1. ordered WSe₀.₅S₁.₅ (Pm): r²SCAN + spin-orbit coupling (remark: The undoped crystal's own electrons and holes change the coefficient by 10 μV/K or more up to 10¹⁸ per cm³ at 900 K, and the second set's often at heavier doping and lower temperature too. Those values hang on the gap, and on giving electrons and holes the same relaxation time. r2SCAN usually makes a gap too narrow. HSE06 gives these bands a gap of 1.39 eV) undoped Seebeck coefficient (600 K) -102 μV/K, undoped Seebeck coefficient (900 K) -63 μV/K
2. Cu2HgGeSe2S2 (C2): r²SCAN + spin-orbit coupling (remark: The undoped crystal's own electrons and holes change the coefficient by 10 μV/K or more up to 10¹⁹ per cm³ at 300 K, up to 10²⁰ at 600 K and up to 10²⁰ at 900 K, and the second set's often at heavier doping and lower temperature too. Those values, of which some even have their sign reversed, hang on the gap, and on giving electrons and holes the same relaxation time. r2SCAN usually makes a gap too narrow. HSE06 gives these bands a gap of 0.74 eV) undoped Seebeck coefficient (third, 300 K) -132 μV/K, undoped Seebeck coefficient (third, 600 K) -93 μV/K, undoped Seebeck coefficient (third, 900 K) -90 μV/K
3. MgCdGe2As4 (I-4): r²SCAN + spin-orbit coupling (remark: The undoped crystal's own electrons and holes change the coefficient by 10 μV/K or more up to 10¹⁸ per cm³ at 900 K, and the second set's often at heavier doping and lower temperature too. Those values hang on the gap, and on giving electrons and holes the same relaxation time. r2SCAN usually makes a gap too narrow. HSE06 gives these bands a gap of 1.10 eV) undoped Seebeck coefficient (600 K) -432 μV/K, undoped Seebeck coefficient (900 K) -288 μV/K
4. CaZnSbF (P4/nmm): r²SCAN + spin-orbit coupling (remark: The undoped crystal's own electrons and holes change the coefficient by 10 μV/K or more up to 10¹⁹ per cm³ at 600 K and up to 10¹⁹ at 900 K, and the second set's often at heavier doping and lower temperature too. Those values, of which some even have their sign reversed, hang on the gap, and on giving electrons and holes the same relaxation time. r2SCAN usually makes a gap too narrow. HSE06 gives these bands a gap of 0.76 eV) undoped Seebeck coefficient (300 K) -228 μV/K, undoped Seebeck coefficient (600 K) -112 μV/K, undoped Seebeck coefficient (900 K) -54 μV/K
5. KAuCl4 (P21/c): r²SCAN + spin-orbit coupling (remark: The undoped crystal's own electrons and holes change the coefficient by 10 μV/K or more up to 10¹⁸ per cm³ at 900 K, and the second set's often at heavier doping and lower temperature too. Those values hang on the gap, and on giving electrons and holes the same relaxation time. r2SCAN usually makes a gap too narrow. HSE06 gives these bands a gap of 2.59 eV; The holes are so heavy that they may hop rather than move in bands, which the calculation assumes) undoped Seebeck coefficient (900 K) -691 μV/K
6. Mg₃Sb₂ (P3̄m1): HSE06 + spin-orbit coupling undoped Seebeck coefficient (300 K) -176 μV/K, undoped Seebeck coefficient (600 K) -170 μV/K, undoped Seebeck coefficient (900 K) -168 μV/K
7. CuMg14AlO16 (P4/mmm): r²SCAN + spin-orbit coupling (remark: The undoped crystal's own electrons and holes change the coefficient by 10 μV/K or more up to 10¹⁹ per cm³ at 900 K, and the second set's often at heavier doping and lower temperature too. Those values, of which some even have their sign reversed, hang on the gap, and on giving electrons and holes the same relaxation time. r2SCAN usually makes a gap too narrow. HSE06 gives these bands a gap of 2.36 eV) undoped Seebeck coefficient (a, 600 K) -846 μV/K, undoped Seebeck coefficient (a, 900 K) -593 μV/K, undoped Seebeck coefficient (c, 600 K) -419 μV/K, undoped Seebeck coefficient (c, 900 K) -282 μV/K
8. spinel Zr₃N₄: HSE06 + spin-orbit coupling undoped Seebeck coefficient (900 K) -338 μV/K
9. Ba₂Cu₃P₄ (Ibam): r²SCAN + spin-orbit coupling (remark: The undoped crystal's own electrons and holes change the coefficient by 10 μV/K or more up to 10²¹ per cm³ at 300 K, up to 10²¹ at 600 K and up to 10²¹ at 900 K, and the second set's often at heavier doping and lower temperature too. Those values, of which some even have their sign reversed, hang on the overlap, and on giving electrons and holes the same relaxation time. r2SCAN can close a real gap. HSE06 gives these bands no gap) undoped Seebeck coefficient (c, 300 K) -1 μV/K, undoped Seebeck coefficient (c, 600 K) 1 μV/K, undoped Seebeck coefficient (c, 900 K) 4 μV/K
10. Sn₃S₄ (R3̄m): HSE06 + spin-orbit coupling undoped Seebeck coefficient (300 K) 10 μV/K, undoped Seebeck coefficient (600 K) 8 μV/K, undoped Seebeck coefficient (900 K) 7 μV/K
11. Hf₃N₄ (C2/m): HSE06 + spin-orbit coupling undoped Seebeck coefficient (900 K) -219 μV/K
12. BiInTe₂ (R3m): r²SCAN + spin-orbit coupling (remark: The undoped crystal's own electrons and holes change the coefficient by 10 μV/K or more up to 10²⁰ per cm³ at 300 K, up to 10²⁰ at 600 K and up to 10²⁰ at 900 K, and the second set's often at heavier doping and lower temperature too. Those values hang on the overlap, and on giving electrons and holes the same relaxation time. r2SCAN can close a real gap. HSE06 gives these bands no gap) undoped Seebeck coefficient (300 K) 10 μV/K, undoped Seebeck coefficient (600 K) 17 μV/K, undoped Seebeck coefficient (900 K) 13 μV/K
13. MgAs₂ (I4₁22): r²SCAN + spin-orbit coupling undoped Seebeck coefficient (600 K) -467 μV/K, undoped Seebeck coefficient (900 K) -384 μV/K
14. Ba₃Sr₂CaTe₆ (C2/m): HSE06 + spin-orbit coupling undoped Seebeck coefficient (best conducting, 900 K) -307 μV/K, undoped Seebeck coefficient (second, 900 K) -307 μV/K, undoped Seebeck coefficient (third, 900 K) -301 μV/K
15. ZnAs (Pbca): r²SCAN + spin-orbit coupling (remark: The undoped crystal's own electrons and holes change the coefficient by 10 μV/K or more up to 10¹⁸ per cm³ at 600 K and up to 10¹⁹ at 900 K, and the second set's often at heavier doping and lower temperature too. Those values hang on the gap, and on giving electrons and holes the same relaxation time. r2SCAN usually makes a gap too narrow. HSE06 gives these bands a gap of 0.90 eV) undoped Seebeck coefficient (a, 300 K) -382 μV/K, undoped Seebeck coefficient (a, 600 K) -245 μV/K, undoped Seebeck coefficient (a, 900 K) -181 μV/K, undoped Seebeck coefficient (b, 300 K) -637 μV/K, undoped Seebeck coefficient (b, 600 K) -356 μV/K, undoped Seebeck coefficient (b, 900 K) -256 μV/K
16. Ag₂Ti₄O₉ (C2/m): r²SCAN + spin-orbit coupling undoped Seebeck coefficient (900 K) 135 μV/K
17. Cd₂P₃Cl (C2/c): r²SCAN + spin-orbit coupling undoped Seebeck coefficient (best conducting, 900 K) -176 μV/K, undoped Seebeck coefficient (second, 900 K) -544 μV/K, undoped Seebeck coefficient (third, 900 K) -231 μV/K
18. CaYCuSe₃ (Cmcm): r²SCAN + spin-orbit coupling undoped Seebeck coefficient (a, 600 K) -561 μV/K, undoped Seebeck coefficient (a, 900 K) -399 μV/K, undoped Seebeck coefficient (b, 600 K) -310 μV/K, undoped Seebeck coefficient (b, 900 K) -254 μV/K, undoped Seebeck coefficient (c, 600 K) 341 μV/K, undoped Seebeck coefficient (c, 900 K) 167 μV/K
19. Sr4BiAsO (I4mm): r²SCAN + spin-orbit coupling undoped Seebeck coefficient (600 K) -122 μV/K, undoped Seebeck coefficient (900 K) -107 μV/K
20. ordered Cd₀.₅Zn₀.₅Se (I4̄2d): r²SCAN + spin-orbit coupling undoped Seebeck coefficient (900 K) -521 μV/K
21. Ca4In2N (I41/amd): HSE06 + spin-orbit coupling undoped Seebeck coefficient (300 K) 6 μV/K, undoped Seebeck coefficient (600 K) 14 μV/K, undoped Seebeck coefficient (900 K) 22 μV/K
22. HgCd₂Se₃ (Cc): r²SCAN + spin-orbit coupling (remark: The undoped crystal's own electrons and holes change the coefficient by 10 μV/K or more up to 10¹⁸ per cm³ at 600 K and up to 10¹⁹ at 900 K, and the second set's often at heavier doping and lower temperature too. Those values, of which some even have their sign reversed, hang on the gap, and on giving electrons and holes the same relaxation time. r2SCAN usually makes a gap too narrow. HSE06 gives these bands a gap of 0.81 eV) undoped Seebeck coefficient (third, 300 K) -521 μV/K, undoped Seebeck coefficient (third, 600 K) -255 μV/K, undoped Seebeck coefficient (third, 900 K) -172 μV/K
23. CaMgGe (P-62m): HSE06 + spin-orbit coupling undoped Seebeck coefficient (300 K) -179 μV/K, undoped Seebeck coefficient (600 K) -114 μV/K, undoped Seebeck coefficient (900 K) -111 μV/K
24. ordered CdTe₀.₂₅Se₀.₂₅S₀.₅ (I4̄2m): HSE06 + spin-orbit coupling undoped Seebeck coefficient (900 K) -582 μV/K
25. Li₂BaSi (Pmmn): HSE06 + spin-orbit coupling undoped Seebeck coefficient (a, 300 K) 78 μV/K, undoped Seebeck coefficient (a, 600 K) 90 μV/K, undoped Seebeck coefficient (a, 900 K) 88 μV/K, undoped Seebeck coefficient (b, 300 K) 87 μV/K, undoped Seebeck coefficient (b, 600 K) 86 μV/K, undoped Seebeck coefficient (b, 900 K) 76 μV/K
26. ordered Mg₀.₅Zn₀.₅SiAs₂ (I4̄): r²SCAN + spin-orbit coupling undoped Seebeck coefficient (900 K) -282 μV/K
27. Ge5SeS4 (C2/m): r²SCAN + spin-orbit coupling (remark: The undoped crystal's own electrons and holes change the coefficient by 10 μV/K or more up to 10¹⁸ per cm³ at 300 K, up to 10¹⁹ at 600 K and up to 10¹⁹ at 900 K, and the second set's often at heavier doping and lower temperature too. Those values hang on the gap, and on giving electrons and holes the same relaxation time. r2SCAN usually makes a gap too narrow. HSE06 gives these bands a gap of 0.14 eV) undoped Seebeck coefficient (best conducting, 300 K) 42 μV/K, undoped Seebeck coefficient (best conducting, 600 K) 40 μV/K, undoped Seebeck coefficient (best conducting, 900 K) 40 μV/K, undoped Seebeck coefficient (second, 300 K) 45 μV/K, undoped Seebeck coefficient (second, 600 K) 42 μV/K, undoped Seebeck coefficient (second, 900 K) 39 μV/K
28. CuPt-ordered InAs₀.₅P₀.₅: r²SCAN + spin-orbit coupling (remark: The undoped crystal's own electrons and holes change the coefficient by 10 μV/K or more up to 10¹⁸ per cm³ at 600 K and up to 10¹⁹ at 900 K, and the second set's often at heavier doping and lower temperature too. Those values, of which some even have their sign reversed, hang on the gap, and on giving electrons and holes the same relaxation time. r2SCAN usually makes a gap too narrow. HSE06 gives these bands a gap of 0.74 eV) undoped Seebeck coefficient (a, 300 K) -559 μV/K, undoped Seebeck coefficient (a, 600 K) -282 μV/K, undoped Seebeck coefficient (a, 900 K) -180 μV/K, undoped Seebeck coefficient (c, 300 K) -734 μV/K, undoped Seebeck coefficient (c, 600 K) -354 μV/K, undoped Seebeck coefficient (c, 900 K) -228 μV/K
29. γ-GaSe (R3m): r²SCAN + spin-orbit coupling undoped Seebeck coefficient (a, 900 K) -677 μV/K, undoped Seebeck coefficient (c, 900 K) 396 μV/K
30. SrLaAsTe (R3m): HSE06 + spin-orbit coupling undoped Seebeck coefficient (600 K) -237 μV/K, undoped Seebeck coefficient (900 K) -210 μV/K
31. CdIn₂GeN₄ (I4̄2m): HSE06 + spin-orbit coupling undoped Seebeck coefficient (900 K) -507 μV/K
32. Ba2ZnN2 (I4/mmm): r²SCAN + spin-orbit coupling (remark: The undoped crystal's own electrons and holes change the coefficient by 10 μV/K or more up to 10¹⁸ per cm³ at 600 K and up to 10¹⁹ at 900 K, and the second set's often at heavier doping and lower temperature too. Those values, of which some even have their sign reversed, hang on the gap, and on giving electrons and holes the same relaxation time. r2SCAN usually makes a gap too narrow. HSE06 gives these bands a gap of 1.21 eV) undoped Seebeck coefficient (a, 600 K) 171 μV/K, undoped Seebeck coefficient (a, 900 K) 117 μV/K, undoped Seebeck coefficient (c, 600 K) -603 μV/K, undoped Seebeck coefficient (c, 900 K) -459 μV/K